Computed values

crystal; space group; case; method; remark; result
Nb3Mn; Immm; -; r2SCAN meta-GGA; -; ⟨μ_spin(Mn)⟩ including induced moments 1.6 μ_B
EuMnI4; P2/m; -; r2SCAN+U; -; ΘCW -3.0 K
Fe5Ni; P4/mmm; -; r2SCAN + spin-orbit coupling; -; "magnetocrystalline anisotropy constant 0.14 MJ/m³; anisotropy energy E_ani 0.010 meV per magnetic atom; anisotropy field 0.14 T; magnetic hardness parameter κ 0.17; upper bound on (BH)_max 261 kJ/m³"
AgCuHgGeSe4; I-4, No. 82; -; r2SCAN+rVV10; -; "r.m.s. amplitude of thermal vibration of Ge along the c-axis at T = 298 K 0.107 angstrom; root-mean-square displacement of germanium perpendicular to the c axis at 298 K 0.105 angstrom; r.m.s. amplitude of thermal vibration of Se along the c-axis at T = 298 K 0.129 angstrom; root-mean-square displacement of selenium perpendicular to the c axis at 298 K 0.129 angstrom"
Sc2NiAu; P4/mmm, No. 123; 197Au Mössbauer spectroscopy; r2SCAN meta-GGA; -; "quadrupole splitting ΔEQ of Au -0.84 mm/s; principal component of the electric field gradient at the gold site -7.94 ×10²¹ V/m²; asymmetry parameter η of the Au EFG tensor 0.00"
BaCaMgSb2; Cmc2_1, No. 36; -; r2SCAN + spin-orbit coupling; The undoped crystal's own electrons and holes change the coefficient by 10 μV/K or more up to 10¹⁸ per cm³ at 600 K and up to 10¹⁹ at 900 K, and the second set's often at heavier doping and lower temperature too. Those values hang on the gap, and on giving electrons and holes the same relaxation time. r2SCAN usually makes a gap too narrow. HSE06 gives these bands a gap of 0.63 eV; Seebeck coefficient along b at zero doping and T = 900 K -4 μV/K
θ-aluminum fluoride; -; Cl on the F site, 8j site at (0.12, 0.12, 0.09); r2SCAN with HSE06 band edges; -; ε(+1/+2) − Ev 0.34 eV
PbDyAgCl6; P-31c, No. 163; -; HSE06 hybrid DFT; 4f levels left out; "calculated E_gap with SO coupling 3.63 eV; calculated lowest direct bandgap including spin-orbit interaction 3.65 eV"